We ran r2SCAN meta-GGA on AlGeO3 (space group P-31m) and found that its F_vib including zero-point energy at 50 K is 85 meV per atom, its F_vib including zero-point energy at 100 K is 84 meV per atom, its F_vib including zero-point energy at 200 K is 79 meV per atom, its F_vib including zero-point energy at 298 K is 68 meV per atom, its F_vib including zero-point energy at 600 K is 3 meV per atom and its F_vib including zero-point energy at 1000 K is -137 meV per atom.
When CdCl2-type MgCl2 is calculated with r²SCAN+rVV10, the F_vib including zero-point energy at 50 K is 38 meV per atom, the F_vib including zero-point energy at 100 K is 35 meV per atom, the F_vib including zero-point energy at 200 K is 20 meV per atom, the F_vib including zero-point energy at 298 K is -5 meV per atom, the F_vib including zero-point energy at 600 K is -124 meV per atom and the F_vib including zero-point energy at 1000 K is -341 meV per atom.
When GaYSi (space group Imma) is calculated with r2SCAN meta-GGA, the F_vib including zero-point energy at 50 K is 36 meV per atom, the F_vib including zero-point energy at 100 K is 33 meV per atom, the F_vib including zero-point energy at 200 K is 16 meV per atom, the F_vib including zero-point energy at 298 K is -11 meV per atom, the F_vib including zero-point energy at 600 K is -137 meV per atom and the F_vib including zero-point energy at 1000 K is -362 meV per atom.
When Cs5Br4Cl (space group Immm) is calculated with r²SCAN+rVV10, the F_vib including zero-point energy at 50 K is 9 meV per atom, the F_vib including zero-point energy at 100 K is -3 meV per atom, the F_vib including zero-point energy at 200 K is -44 meV per atom, the F_vib including zero-point energy at 298 K is -96 meV per atom, the F_vib including zero-point energy at 600 K is -303 meV per atom and the F_vib including zero-point energy at 1000 K is -636 meV per atom.